Within CCSD(T)//ωB97X-D3(BJ), the gas-phase dissociative ionization e⁻ + BF3(NCMe) → BF3 + MeCN⁺ + 2 e⁻ (NCMe: acetonitrile) (remark: not checked against measurements) is found to have a thermochemical reaction threshold ΔE(0 K) of 12.43 eV.
The reaction O-H* + Ru(tmm)(CO)3 → O-Ru(CO)3(tmm·H)* (Ru(tmm)(CO)3 = tricarbonyl(trimethylenemethane)ruthenium) at a full inhibitor layer of (tert-butyl)(dimethylamino)dimethylsilane (bound by SiMe2(tBu)(NMe2) + H* → SiC6H15* + C2H7N; 2.1 per nm²) on amorphous SiO₂ film surface with an areal OH density of 4.1/nm² (1.45 nm² supercell, gas pressure 10 Pa) was studied in transition-state theory on optB88-vdW//r2SCAN+rVV10 (remark: not checked against measurements; from a constrained structure, not a true saddle; one patch of a glass that a learned potential made; the product can fall back, so it assumes a further step that takes 1 s; the slab has a lower form; with estimated vibrations), where its log10 of the net turnover frequency in s⁻¹ at 150 °C, neglecting competing reactions equals -16.2, its log10 of the net turnover frequency in s⁻¹ at 250 °C, neglecting competing reactions equals -15.8 and its log10 of the net turnover frequency in s⁻¹ at 350 °C, neglecting competing reactions equals -15.6.
Within r2SCAN+rVV10, the etch step HCl(g) → Cl (on 1 Hf) + H (on 1 O) (HCl splitting its H-Cl bond, starting over Hf and O) on fluorinated monoclinic HfO2(001), with 7.6 bridging F per nm² (1.06 nm² cell) (remark: the surface is metastable, as it has a lower form) is found to have a zero-point energy correction to the reaction energy, from separated reactants to product of 0.14 eV.
Within r2SCAN meta-GGA, Se_{N} in beta-silicon nitride (at the N site with 3 Si neighbors (average distance 1.74 Å), spin moment 0 μB in the -1 charge state and 1 μB in the -2 charge state, with the -1 charge state in a metastable structure) (remark: it has rearranged away from the named sites; one charge is never the lowest (negative U); such barriers missed their lab check, and real ones can be far lower) is found to have an electron capture barrier from Marcus theory (initial charge state -1) of 0.02 eV and a Marcus barrier for hole capture in charge state -2 of 1.39 eV.
Within PBEsol + Boltzmann transport, NbRh [#51] (remark: the same calculation in r2SCAN missed its lab check; the lattice has imaginary phonons at 295 K in one or more functionals; the mean free path is too short for Boltzmann transport to be reliable) is found to have a ρa(295 K), phonon-limited of 49.2 μΩ cm, a ρb(295 K), phonon-limited of 31.6 μΩ cm, a ρph along the c axis at 295 K of 25.2 μΩ cm and a direction-averaged phonon-limited resistivity at 295 K of 32.8 μΩ cm.
Within detailed balance with unit sticking on RPBE//rev-vdW-DF2, adsorbed RhCl₃ on Rh(111) (remark: the same calculation in rev-vdW-DF2 missed its lab check on binding energies; some starts fell apart, so it may be short-lived) is found to have a log10 k_des (s⁻¹) at 200 °C of -14.5, a log10 k_des (s⁻¹) at 300 °C of -9.0 and a log10 k_des (s⁻¹) at 400 °C of -5.1.
CaHfO₃ perovskite (single-domain (111) film, -2% epitaxial strain, P21/c phase, pseudocubic setting a ≤ b ≤ c, T = 0 K, fixed strain) was studied in DFT (PBEsol) (remark: not checked against measurements), where its cross-plane relative permittivity εr from the D–E chord between ±1 MV/cm equals 31.3, its P_ind normal to the film (E = 1 MV/cm) equals 2.69 μC/cm² and its stored energy density at an out-of-plane field of 1 MV/cm equals 1.34 J/cm³.
a shorted capacitor of wurtzite Al0.86Sc0.14N (0001) between Mo(111) electrodes (8 cation planes thick, ordered alloy with zigzag chains of the rarer cation, bcc Mo strained to fit the film, abrupt single-domain model) was studied in r2SCAN+rVV10 (remark: the same calculation in HSE06 missed its lab check; the electrode is strained by up to 5.8%), where its conduction-band offset from the electrode Fermi level (P away from the interface) equals 1.71 eV, its electron Schottky barrier height with polarization pointing toward the interface equals 1.46 eV, its depth of the valence-band maximum below the electrode Fermi level (P away from the interface) equals 2.18 eV and its hole barrier Φh at the interface with positive bound polarization charge equals 2.43 eV.
Within HSE06 hybrid DFT, Zn_{Ga} in cubic gallium arsenide (charge state -1) is found to have a separation between the zinc atom and each of its 4 nearest arsenic atoms of 2.45 angstrom and a Zn–As bond-stretching stiffness for each of the 4 As atoms closest to Zn of 4.9 eV/Å².
The reaction AsH3(g) + Cl* → AsH2* + HCl(g) (exchange with a surface group; the molecule's H atom bonds to the surface group's Cl atom, and the rest of the molecule stays on the surface) at a surface In atom on otherwise adsorbate-free InP(001) in the 2×4 mixed-dimer structure (H adsorbed on a neighbouring P atom, 2.77 nm² slab cell) was studied in ωB97M-V//r2SCAN+rVV10 (remark: not checked against measurements), where its ΔE_ads before reaction (negative if bound) equals -0.52 eV, its reaction energy after desorption of the gaseous product, relative to the separated reactants equals 0.63 eV, its energy change from separated reactants to products still adsorbed on the surface equals 0.36 eV and its product desorption energy equals 0.27 eV.
Within r2SCAN+rVV10, the reaction [C6H6N]* + MoOF4 → F* + [C6H6N]MoOF3* at a full inhibitor layer of aniline (bound by aniline → C6H6N* + ½ H2; 4.5 per nm²) on clean TiN(100) (1.78 nm² surface unit cell) (remark: not checked against measurements; in the adsorbed product the ligand only bridges to the surface; other bonds change too) is found to have a ΔE, separated reactants → adsorbed products of -2.56 eV.
S at the Σ3(111)[11̄0] coherent twin boundary in fcc Cu (occupying Cu lattice sites, 1.51 solutes per nm²) was studied in LAK + Landauer transport (remark: the same calculation in r2SCAN missed its lab check on pure metals' clean boundaries; the solute hardly binds there; the solute's site lies off the boundary plane; may not be converged), where its added area-specific resistance vs. the undoped boundary equals 0.226 fΩ m², its area-specific resistance equals 0.252 fΩ m², its average probability of electron reflection equals 21.9 % and its Landauer conductance per unit cross-sectional area equals 0.8703 ×10¹⁵ S/m².
Within r2SCAN+rVV10, the reaction Ge-O + H2 → Ge-H + H-O of one molecule with one Ge-O bond in a-GeO₂ (breaking one 1.77 Å bond, chosen for its low saddle-point energy, between an attacked Ge with 4 O ligands and a leaving O linking 2 Ge at an angle of 116°) (remark: this method missed its lab check on reaction energies; a learned potential made the glass; reducing the cations instead may be far more favourable) is found to have an overall reaction energy from the free gas molecule and guest-free glass to the product (negative if downhill) of -0.15 eV.
oxygen vacancy (V_O) in amorphous indium gallium oxide with In:Ga = 1:2 (EF at CBM, ½O₂ as reference state, 180-atom structure no. 2) was studied in HISS (remark: a learned potential made the glass; not checked against measurements), where its minimum formation energy among the sites for charge 0 equals 2.68 eV.
Within ωB97M-V//ωB97X-D3(BJ), the electron-induced heterolytic cleavage WF₃Cl₂ → WF₃Cl⁺ + Cl⁻ in the gas phase (remark: not checked against measurements) is found to have a thermochemical reaction threshold ΔE(0 K) of 8.35 eV.
Within ωB97X-D3(BJ), gaseous SiMe3(StBu)⁻ (doublet, in loosely held pieces, anion of: (tert-butanethiolato)trimethylsilane) is found to have a Si partial atomic charge (Hirshfeld) of 0.25 e and a Hirshfeld spin density on Si of 0.00.
Na on Si's site in diamond cubic Si [Fd-3m] (with the pure elements as reservoirs) was studied in HSE06 hybrid DFT (remark: not checked against measurements), where its defect formation energy with EF halfway between the VBM and CBM equals 4.29 eV, its lowest-formation-energy charge state at midgap equals 0.00 e, its ΔEf(q = +1) with the Fermi energy at the VBM equals 3.86 eV, its ΔEf(q = 0) with the Fermi energy at the VBM equals 4.29 eV, its ΔEf(q = -1) with the Fermi energy at the VBM equals 5.16 eV and its ΔEf(q = -2) with the Fermi energy at the VBM equals 6.20 eV.
Within rev-vdW-DF2 with spin-orbit coupling, a bilayer of MoSSe (Se-Mo-S from the bottom) on MoSSe (S-Mo-Se from the bottom) midway between AbA BcB and AbA CaC stacking (bottom-up stacking notation, uppercase anions, clamped-ion calculation with symmetric dual-gate doping and 300 K carriers) (remark: not checked against measurements) is found to have an electronic free energy with respect to AbA BcB stacking under electron doping of 3×10¹³ cm⁻² of 15.04 meV per unit cell.
Within TASK on r2SCAN geometries, c-Ge (Fd-3m) at a substitutional Ga doping level of 3.4×10²⁰ cm⁻³ (atomic fraction 0.781%) (periodic dopants in charge state q = 0, undoped lattice parameters from r2SCAN, w/o SOC, CB edge taken as Ec(L)) (remark: not checked against measurements) is found to have a Fermi level position below the valence band maximum of the undoped host at the same hole concentration with a jellium background of 0.235 eV.
gaseous LaF3 (name: lanthanum trifluoride) was studied in PBE0-D3(BJ)//ωB97X-D3(BJ) (remark: not checked against measurements), where its EA_vert equals 0.82 eV, its adiabatic electron affinity equals 0.86 eV and its anion VDE equals 1.08 eV.
Within HSE06 hybrid DFT, V_{O} in alpha-alumina (total magnetic moment 1 μB for q = -1 and 0 μB for q = -2) (remark: one charge is never the lowest (negative U); such energies were too low in their lab check) is found to have a vertical photoionization energy for electron emission from charge state -2 of 1.76 eV and an Eem^vert (h⁺ capture, initial q = -2) of 6.35 eV.
an adlayer of CN on Al-terminated γ-TiAl(110) (1.37 nm² surface supercell) was studied in optB88-vdW//rev-vdW-DF2 (remark: not checked against measurements; the surface itself rearranges; lies above a mixture of thinner and denser layers in rev-vdW-DF2), where its average formation energy per adsorbate at a coverage of 5.8 nm⁻², relative to gas-phase CH₄, NH₃ and H₂ equals 1.25 eV and its average formation energy per adsorbate at a coverage of 7.3 nm⁻², relative to gas-phase CH₄, NH₃ and H₂ equals 1.27 eV.
SiH(SH)(g) dissociating to SiH(g) and SH(g) was studied in ωB97M-V//ωB97X-D3(BJ) (remark: not checked against measurements), where its bond dissociation energy D_0 equals 3.87 eV.
Within PBEsol on r2SCAN geometries, an In atom inserted into amorphous SiO₂ (average of the lowest-energy sites of the cells) (remark: not checked against measurements; a learned potential made the glass; inside a band) is found to have a transition level ε(3+/+) measured from the VBM of -0.17 eV.